Simulation summary

1. amorphous InGaZnO4 of low density (5.53 g/cm³), Ga atom (bonded to 4 O; 3.51 Å from the defect) at interstitial H (charge -1; as H on metal; nearest metals In at 1.7 Å, Ga at 2.9 Å, In at 2.9 Å, Ga at 3.4 Å and Ga at 3.5 Å): DFT-r2SCAN (remark: not checked against measurements; a learned potential made the glass; usually not the lowest form at this charge; includes a lasting rearrangement of the glass; without the cell's charged background, about 0.2 eV higher per unit of positive charge; with the core hole its sign may differ) initial-state Ga 1s core-level shift (CLS) from the mean Ga binding energy in the defect-free film -0.24 eV, initial-state chemical shift of the Ga 1s XPS binding energy from the same atom's defect-free value 0.03 eV